Task: estimate the r2SCAN+rVV10 result for the etch step (*O)3SiCl + H2O(g) → (*O)3Si(OH) + HCl(g) (H2O replacing Cl) on (101) surface of α-cristobalite SiO2 with 4.9 Cl/nm² (1.63 nm^2 surface supercell).
Answer: d(Si–O) of the new bond in the product 1.61 Å

Q: What does r²SCAN give for a Ga atom (bonded to 5 O; 3.79 Å from the defect) at an O vacancy (charge +2; the missing O was bonded to 2 In and 2 Zn; nearest metals In at 2.0 Å, Zn at 2.2 Å, Zn at 2.3 Å, Ga at 3.4 Å and Ga at 3.8 Å) in amorphous InGaZnO4 of low density (5.24 g/cm³) (remark: not checked against measurements; a learned potential made the glass; includes a lasting rearrangement of the glass; without the cell's charged background, about 0.2 eV higher per unit of positive charge; with the core hole its sign may differ)?
A: The initial-state Ga 1s core-level binding energy shift relative to the Ga average in the defect-free film is 0.32 eV and the initial-state gallium 1s core-electron binding energy minus that of the same atom without the defect is 0.43 eV.

Task: estimate the GGA-PBEsol result for the band of the rock of SbH2 bonded to Si (one mode per cell) at the reacting site after the step SbH3(g) → SbH2* + H* (at two bonded surface atoms (bare Si and bare Si)) on Si(110) with adsorbed H covering the rest of the surface (supercell cross-section 1.3 nm²) (remark: the product may have lower forms).
Answer: ν̃_harm 509 cm-1

Task: estimate the transition-state theory on optB88-vdW//r2SCAN+rVV10 result for the reaction O-H* + Hf(MeCp)2Me(OMe) → O-Hf(MeCp)2(OMe)* + CH4 (Hf(MeCp)2Me(OMe) = methoxo(methyl)bis(methylcyclopentadienyl)hafnium) at a full inhibitor layer of trimethoxy(propyl)silane (bound by Si(nPr)(OMe)3 + H* → SiC5H13O2* + CH4O; 2.5 per nm²), less one molecule per cell, on amorphous HfO2 with 6.7 OH per nm² (1.19 nm² cell, gas at 10 Pa) (remark: not checked against measurements; a spectator ligand has slipped on or left its metal; one patch of a glass that a learned potential made; with estimated vibrations).
Answer: log10 of the net rate per site in s⁻¹ at 150 °C, for this reaction in the absence of competing ones -11.9, log10 of the net rate per site in s⁻¹ at 250 °C, for this reaction in the absence of competing ones -10.1 and log10 of the net rate per site in s⁻¹ at 350 °C, for this reaction in the absence of competing ones -9.2

Task: estimate the rev-vdW-DF2 result for CH3C(CH)CHC(CH2)CH2 adsorbed on Ru(10-15) (remark: this method missed its lab check).
Answer: formation energy referenced to gas-phase CH4 and H2 4.47 eV